According to r2SCAN on HSE06 geometries, the Mg–Cl complex (Mg(Si)–Cl(C)) in 4H-SiC [P6_3mc, No. 186] (4H, charge state 0, S = 1/2, hexagonal C and quasi-cubic Si sites, approximately C1 symmetry) has an integrated spin density summed over all C sites of 0.28 electrons, an integrated spin density summed over all Cl sites of 0.02 electrons, an integrated spin density summed over all Mg sites of 0.00 electrons and an integrated spin density summed over all Si sites of 0.70 electrons.